NaSrBO$_{3}$ (sodium strontium orthoborate) in Pnma
functional: hybrid DFT (HSE06)
formation energy from the elements: -2.60 eV per atom

Se$_{3}$Br$_{2}$ in C2
functional: r²SCAN+rVV10
formation energy from the elements: -0.02 eV per atom

Na$_{2}$S$_{2}$O$_{7}$ (disodium disulfate) in P-1
functional: DFT (r2SCAN)
formation energy from the elements: -1.75 eV per atom
experiment: formation enthalpy = -1925.1 kJ/mol (298 K)

AlAuS$_{2}$ in R-3m
functional: vdW-DF-cx
formation energy from the elements: -0.76 eV per atom

Cu$_{2}$Ba in P6/mmm
functional: DFT (r2SCAN)
formation energy from the elements: 0.01 eV per atom

α-cuprous aluminum chloride
functional: DFT (r2SCAN)
formation energy from the elements: -1.40 eV per atom

CoSi (cobalt monosilicide) in P-62m
functional: DFT (r2SCAN)
formation energy from the elements: -0.32 eV per atom
experiment: CoSi (FeSi type, P213): formation enthalpy = -24 kcal/mol, or -0.52 eV/atom

PbGa2SiS6 in P1
functional: r²SCAN+rVV10
formation energy from the elements: -0.78 eV per atom

BiThAcTe in P4/mmm
functional: DFT (r2SCAN)
formation energy from the elements: -1.17 eV per atom

tetragonal potassium azide
functional: DFT (r2SCAN)
formation energy from the elements: -0.19 eV per atom
experiment: formation enthalpy = -0.33 kcal/mol

Lu5Ni2Sb in I4/mcm
functional: r²SCAN+rVV10
formation energy from the elements: -0.57 eV per atom

Cu$_{4}$KAs$_{2}$ in R-3m
functional: DFT (PBEsol)
formation energy from the elements: -0.17 eV per atom

Zr2NbO2N3 in Cmcm
functional: DFT (r2SCAN)
formation energy from the elements: -2.29 eV per atom

LuScSe3 in R-3
functional: optB88-vdW
formation energy from the elements: -1.79 eV per atom

CsCl-type nickel monoaluminide
functional: DFT (r2SCAN)
formation energy from the elements: -0.68 eV per atom
experiment: formation enthalpy = -118 kJ/mol, or -0.609 eV/atom (ordered)

ThNa$_{2}$Cl$_{6}$ in P-31m
functional: r²SCAN+rVV10
formation energy from the elements: -2.37 eV per atom